DFT results

| compound | space group | case | functional | remark | result |
|---|---|---|---|---|---|
| bixbyite indium oxide | Ia3̄ | oxygen–indium divacancy, In site in a shell of 6 O, mean radius 2.19 Å, charge states 0 and -1 with net moments of 1 μB and 0 μB respectively | HSE06 hybrid DFT | one charge is never the lowest (negative U); such energies were too low in their lab check | optical ionization energy (vertical) for electron detrapping from charge -1 2.18 eV |
| α-Al2O3 | R-3c | Te on O's site, net spin 0 μB at charge 0 and 1 μB at charge -1 | r2SCAN meta-GGA | one charge is never the lowest (negative U); one charge would lose its carrier to a band; such energies were too low in their lab check | optical ionization energy (vertical) for electron detrapping from charge -1 2.63 eV; Eem^vert (h⁺ capture, initial q = -1) 4.52 eV |
| anatase TiO2 | I41/amd | Y on Ti's site, net spin 1 μB at charge 0 and 0 μB at charge -1 | HSE06 hybrid DFT | the same atoms are lower as another defect; the host also self-traps holes; such energies were too low in their lab check | vertical photoionization energy for hole emission from charge state 0 2.54 eV |
| baddeleyite-type hafnium oxide | - | pair made of an Al atom occupying a Hf lattice site and an Al atom occupying a Hf lattice site, N↑ − N↓ equivalent to 1 μB at q = -1 and 0 μB at q = -2, higher-lying local minimum at q = -2 | r2SCAN meta-GGA | one charge is never the lowest (negative U); the host also self-traps holes; such energies were too low in their lab check | vertical photoionization energy for hole emission from charge state -1 2.23 eV |
| monoclinic zirconia | - | Nb atom occupying a Zr lattice site, M_tot = 1 μ_B at q = 0, M_tot = 2 μ_B at q = -1 | HSE06 hybrid DFT | such energies were too low in their lab check | optical ionization energy (vertical) for electron detrapping from charge -1 1.71 eV |